First-principles data

Within r2SCAN, ordered Ta₀.₅Nb₀.₅Ru(110) surface [#123] (6.5 Å film) is found to have a density of states within about 0.2 eV of the Fermi energy of 0.835 states/eV per atom.
Within PBEsol, a (110) film of CoSi2 (about 8 Å thick, with Cu for the outermost Si) is found to have a work function φ of 4.7 eV.
The (001) surface of MoCrSi2 [P21] (9.4 Å film) was studied in r2SCAN, where its work function φ equals 4.0 eV.
A Ga-on-Cd substitution in CdInAlO₄ [#160] (1 in 4) was studied in PBE, where its lattice parameter a equals 3.358 Å, its length of lattice vector c equals 26.90 Å, its mean distance between the dopant and its 4 nearest neighbours equals 1.899 Å and its atomic volume change ΔΩ/Ω_0 equals -1.546 %.
Within vdW-DF-cx, MnCoGe₂ [#12] is found to have a density of states within about 0.2 eV of the Fermi energy of 0.666 states/eV per atom, an electron spin polarization in an energy window around E_F of 35.06 % and a max. atomic spin moment m_s of 0.828 μB.
Within r2SCAN, ZrTi₂N₃(10-10) surface [#164] (10.6 Å film) is found to have an average nearest-neighbor distance ⟨d_NN⟩ of 2.054 Å, a separation of the film's two opposite outermost atomic planes of 9.466 Å and a shortest nearest-neighbor distance of 1.948 Å.
Within LDA, Ge7S2SeTe4 [Cm] is found to have a theoretical max. energy gap near E_F of 0.502 eV and a theoretical electronic gap between occupied and empty levels of 0.502 eV.
Within LAK, LiAlO₂(001) surface [#92] (9.4 Å film) is found to have a theoretical direct band gap of 4.404 eV.
In experiments on bulk AgCl (Fm-3m), the band gap is 3.25 eV. Within HSE06@PBE, rock-salt AgCl(001) surface (11.2 Å film) is found to have a theoretical E_gap of 2.6 eV.
Within PBEsol, a sheet of C (under +3.2% of biaxial strain in its plane) is found to have a lattice parameter a of 2.541 Å and a separation of the outermost nuclei along the surface normal of 0.000 Å.
Within PBE, a neutral Si vacancy in NiSi₂ [#225] (24-atom cell) is found to have a density of states within about 0.4 eV of the Fermi energy of 0.297 states/eV per atom.
La₂Sb(100) surface [#139] (4.7 Å film) was studied in PET-OMat-S (machine-learned potential), where its specific surface energy equals 0.7 J/m^2.